Simulation summary

La2C2Cl (space group C2/c), r2SCAN structure, axes b < c < a by HSE06 -> mean Fermi velocity 8.40 ×10⁵ m/s